{"compound": "O vacancy with added Cl near the amorphous La2O3/amorphous SiO2 interface", "system": "1.8 Å into the amorphous La2O3 from interface 1", "method": "HISS", "remark": "one site in one model; includes a wider rearrangement of the stack; not checked against measurements", "binding energy of Cl relative to a free Cl atom (positive if bound), Fermi level at the CBM of amorphous La2O3 [eV]": 5.65}
{"compound": "CH3CH2I(ads) → CH3CHI(ads) + H(ads) on Me-amd-precovered (2.5 nm⁻²) Rh(111)", "system": "1.57 nm² cell, Me-amd: N,N'-dimethylacetamidinate", "method": "r²SCAN+rVV10//rev-vdW-DF2", "remark": "the same calculation in rev-vdW-DF2 missed its lab check on clean surfaces' barriers; the barrier may be too high, as the path starts above the reactants' lowest state; any barrier to entering the layer is left out; the slab's lower magnetic state isn't used", "saddle-point energy with respect to the gaseous reactant [eV]": -0.24}